Computed values

At the r2SCAN level, In₅AlP₅As (P3m1, no. 156) (+1.6% uniaxial strain along [1-100]) shows a directionally averaged hole effective mass (harmonic mean) of 0.201 mₑ, an elastic strain energy of 1.901 meV per atom and a tension-positive uniaxial stress of 1.515 GPa.
At the SCAN level, NaTlZn₂F₆ (Pmm2, no. 25) (at 2.5 GPa) (remark: doubtful) shows a directionally averaged hole effective mass (harmonic mean) of 1.504 mₑ.
At the PBEsol level, Ag₂GeO₂ (C2/c, no. 15) (+3% uniaxial strain along [001], other dimensions held) shows a directionally averaged hole effective mass (harmonic mean) of 0.861 mₑ, an elastic strain energy of 3.980 meV per atom and a tension-positive uniaxial stress of 2.974 GPa.
According to LDA, YScInN₃ (P3m1, no. 156) (+2.4% shear strain between [11-20] and [0001]) (remark: doubtful) has a directionally averaged hole effective mass (harmonic mean) of 0.506 mₑ.
According to optB88-vdW, BaB₂ZrO₆ (R3̄, no. 148) (+2% biaxial strain in the (0001) plane, other dimensions held) (remark: doubtful) has a directionally averaged hole effective mass (harmonic mean) of 2.401 mₑ.
At the rVV10 level, a sheet of PbSe (+1% uniaxial strain in its plane, at right angles to a shortest lattice vector) shows a directionally averaged hole effective mass (harmonic mean) of 0.136 mₑ, an elastic strain energy of 0.459 meV per atom and a σ_2D (uniaxial, tensile positive) of 0.334 N/m.
According to PBEsol, Ge₂SnSiO₈ (Pmmm, no. 47) has a directionally averaged hole effective mass (harmonic mean) of 1.448 mₑ.
At the r2SCAN level, ordered W₀.₅Mo₀.₅O₃ (C2/m, no. 12) (remark: doubtful) shows a directionally averaged hole effective mass (harmonic mean) of 1.845 mₑ and an E − E(Cmm2, form 1) of 58.42 meV per atom.
At the LDA level, SrPbHfTiO₆ (Pmmm, no. 47) (+3% biaxial strain in the (001) plane) shows a directionally averaged hole effective mass (harmonic mean) of 0.476 mₑ.
At the GFN1-xTB (tight binding) level, ordered W₀.₅Mo₀.₅S₂ (Pmma, no. 51) (at 4 GPa) shows a directionally averaged hole effective mass (harmonic mean) of 0.710 mₑ.
At the r2SCAN level, GeSc₂Se₂Te₂ (I4̄m2, no. 119) (-1% biaxial strain in the (001) plane) shows a directionally averaged hole effective mass (harmonic mean) of 0.199 mₑ, an elastic strain energy of 2.616 meV per atom and an average of the two in-plane principal stresses (tension taken as positive) of -1.565 GPa.
At the PBE level, LaSc₂S₄Br (P4/mmm, no. 123) (+3% shear strain between [001] and [100]) shows a directionally averaged hole effective mass (harmonic mean) of 0.566 mₑ, an elastic strain energy of 0.556 meV per atom and a shear stress τ of 0.195 GPa.